Calculated properties

Formula; Symmetry; Case; Theory; Result
Pt2GaSi; P21/m, #11; -; r²SCAN+SOC; ΔHf -0.72 eV atom⁻¹
La2Cu3AuAs4; P-4m2, #115; V(La)^{×} center, 40-atom supercell; PBEsol; density of states within about 0.4 eV of the Fermi energy 0.279 states/eV per atom
BeZn2SeTe2; P3m1, #156; -; HISS; calculated Eg 2.17 eV
Sc2SbSe(10-10) surface; R-3m, #166; t_film = 10.2 Å; EV93; density of states within about 0.2 eV of the Fermi energy 0.637 states/eV per atom